Crystal & Symmetry & Theory & Result \\
\hline
Mg5Au2In4 intermetallic & Pbam, No. 55 & DFT-r2SCAN & free-carrier plasma frequency 6.09 eV; rms electron group velocity at EF 9.67 ×10⁵ m/s; ρ0λ product 13.6 ×10⁻¹⁶ Ω m²; ħω_p,min 5.37 eV; largest principal value of ωp 7.31 eV; resistivity × MFP along the best axis 10.3 ×10⁻¹⁶ Ω m² \\
Ba6Sr2RhAu & Fm-3m & DFT-r2SCAN & DOS(EF) (with SOC) 0.78 per eV per atom \\
iron iridium zinc germanide (FeIr4Zn2Ge) & P4/mmm, No. 123 & DFT-r2SCAN & cell volume per atom 14 A^3/atom \\
calcium uranium hafnium nitride (Ca2UHfN4) & P2/m, No. 10 & DFT-r2SCAN & free-carrier plasma frequency 2.43 eV; rms electron group velocity at EF 3.48 ×10⁵ m/s; ρ0λ product 30.4 ×10⁻¹⁶ Ω m²; ħω_p,min 1.96 eV; largest principal value of ωp 2.75 eV; resistivity × MFP along the best axis 25.8 ×10⁻¹⁶ Ω m² \\
C12H14Br2N2Zn & C2/c, No. 15 & r2SCAN+rVV10 & valence-band separation Ev1 − Ev2 0.00 eV \\
sodium osmium nitride (Na4OsN3) & Cc, No. 9 & r2SCAN shifted to the HSE06 gap & calculated onset–gap separation (E_onset − E_gap) 0.05 eV; optical absorption edge at 10 μm⁻¹ (direct transitions only) 1.81 eV; direct absorption coefficient at 589 nm 2.1 per μm; photovoltaic efficiency limit of a 0.5 μm film from direct optical transitions 20.0 % \\
K2NaFeF6 & Fm-3m & r2SCAN+U & total magnetic moment per atom 0.0 μB/atom \\
niobium iron boride (Nb7Fe6B8) & P6/m, No. 175 & DFT-r2SCAN & second-order elastic constant C11 453 GPa; second-order elastic constant C12 110 GPa; second-order elastic constant C13 139 GPa; second-order elastic constant C33 417 GPa; second-order elastic constant C44 199 GPa \\
RbNaLiBi intermetallic & R3m, No. 160 & r2SCAN+rVV10 & zz component of the Bi electric-field-gradient tensor in its principal axis system 20.5 ×10²¹ V/m²; Bi quadrupolar asymmetry parameter ηQ 0.00; abs(CQ) for Bi 209 MHz; highest-frequency Bi NQR line 34.9 MHz \\
cesium magnesium chloride (Cs4MgCl6) & R-3c, No. 167 & r2SCAN+rVV10 & hole eff. mass (ab plane) 17 m₀; hole effective mass along c 21 m₀ \\
Ca3Zn2Sn7 intermetallic & P2/m, No. 10 & DFT-r2SCAN & cell volume per atom 26 A^3/atom \\
RbAg3Cd(CN)6 & P312, No. 149 & DFT-r2SCAN & ΔEf 0.2 eV/atom \\